formula; symmetry; system; method; result
A15 V3Au (110); No. 223; a half-occupied layer of Au termination above V; r²SCAN; outer atoms move out from slab middle (Au) -0.03 Å
La2SiO5; P21/c; (100) surface, ending in O over La; r²SCAN; outer atoms move out from slab middle (O) -0.33 Å
Sc2AsS; R-3m; (10-14) surface, ending in Sc2AsS over Sc2AsS; r²SCAN; "outer atoms move out from slab middle (Sc) -0.15 Å; outer atoms move out from slab middle (As) 0.20 Å; outer atoms move out from slab middle (S) 0.05 Å"
Mg2Au3Zn; P4/mmm; (100) surface, ending in half a plane of Au over Mg2Zn; r²SCAN; outer atoms move out from slab middle (Au) -0.12 Å
trigonal YHf2N3 (0001); No. 164; a half-occupied layer of Y termination above N; r²SCAN; outer atoms move out from slab middle (Y) -0.14 Å
tetragonal USbTe (100); No. 129; USbTe termination above USbTe; r2SCAN+rVV10; "outer atoms move out from slab middle (U) -0.33 Å; outer atoms move out from slab middle (Sb) 0.05 Å; outer atoms move out from slab middle (Te) 0.13 Å"
In; I4/mmm; (110) surface, ending in In over In; r²SCAN; outer atoms move out from slab middle (In) -0.09 Å
tetragonal Sc5Ir4Si10 (100); No. 127; a half-occupied layer of ScSi2 termination above Ir; r²SCAN; "outer atoms move out from slab middle (Si) -0.06 Å; outer atoms move out from slab middle (Sc) -0.26 Å"
monoclinic Ba3SrRu2O9 (010); No. 15; 2 Ba (out of Ba2Ru2) termination above 2 O, 2 O, 2 Ru (out of Ba2Ru2) and 4 O; r²SCAN; outer atoms move out from slab middle (Ba) -0.28 Å
hexagonal antiperovskite Ba3SbN; P63/mmc; (10-10) surface, ending in Sb over Ba; r2SCAN+rVV10; outer atoms move out from slab middle (Sb) -0.33 Å
tetragonal CuScOSe (101); No. 129; Sc termination above CuO; r²SCAN; outer atoms move out from slab middle (Sc) -0.25 Å
Ca4NiO6; R-3c; (11-20) surface, ending in 2 Ca over 2 O; r2SCAN+U; outer atoms move out from slab middle (Ca) -0.23 Å
cubic TmBe13 (110); No. 226; a half-occupied layer of TmBe termination above Be; r²SCAN; "outer atoms move out from slab middle (Tm) -0.16 Å; outer atoms move out from slab middle (Be) 0.04 Å"
rhombohedral Y3Ag2Al7 (01-12); No. 166; AgAl2 termination above Y; r²SCAN; "outer atoms move out from slab middle (Ag) -0.05 Å; outer atoms move out from slab middle (Al) -0.02 Å"
tetragonal SrCu2Ge2 (101); No. 139; a half-occupied layer of Sr termination above Cu; r²SCAN; outer atoms move out from slab middle (Sr) -0.15 Å
Mn2Au; I4/mmm; (110) surface, ending in Mn2Au over Mn2Au; r²SCAN; "outer atoms move out from slab middle (Mn) 0.00 Å; outer atoms move out from slab middle (Au) -0.02 Å"
Ba6PdAg; P-31c; (10-10) surface, ending in half a plane of Ba4Pd2 over Ba4Ag; r²SCAN; "outer atoms move out from slab middle (Ba) -0.58 Å; outer atoms move out from slab middle (Pd) -2.66 Å"
tetragonal MnRuO4 (110); No. 109; 2 O termination above MnRu; r²SCAN; outer atoms move out from slab middle (O) 0.13 Å
AgSn2Sb3; Cc; (010) surface, ending in half a plane of Sn2Sb2 over AgSnSb2; r2SCAN+rVV10; "outer atoms move out from slab middle (Sn) -1.57 Å; outer atoms move out from slab middle (Sb) -0.71 Å"
C14 zirconium dialuminide (10-11); -; a half-occupied layer of Al termination above 2 Al; r²SCAN; outer atoms move out from slab middle (Al) -0.24 Å
In2IrO6; P42/mnm; (110) surface, ending in O over 2 O; r²SCAN; outer atoms move out from slab middle (O) 0.00 Å
antiperovskite Fe3RhN; Pm-3m; (110) surface, ending in half a plane of Fe over FeRhN; r²SCAN; outer atoms move out from slab middle (Fe) -0.20 Å
tetragonal YAg2Si2 (112); No. 139; Si termination above YAg2; r²SCAN; outer atoms move out from slab middle (Si) 0.05 Å
rhombohedral Zr2VMo3 (01-12); No. 166; a half-occupied layer of VMo termination above Zr; r²SCAN; "outer atoms move out from slab middle (Mo) -0.17 Å; outer atoms move out from slab middle (V) -0.22 Å"